First-principles data

A Ga atom (bonded to 5 O; to 4 O without the defect; 2.42 Å from the defect) at an O vacancy holding one H (charge -1; as H on metal; the missing O was bonded to 2 In and 2 Ga; nearest metals Ga at 2.1 Å, In at 2.4 Å, Ga at 2.4 Å, In at 2.8 Å and In at 3.2 Å) in InGaZnO4 quenched into the amorphous state at 270 K ps⁻¹ was studied in r²SCAN (remark: such values missed their lab check; a learned potential made the glass; it may ionize in a larger cell; metals trap two of the electrons, and in HSE06 such forms are almost never as stable as charge +1; includes a lasting rearrangement of the glass), where its gallium-71 quadrupolar coupling C_Q equals 20.8 MHz and its asymmetry parameter η of the electric field gradient tensor equals 0.13.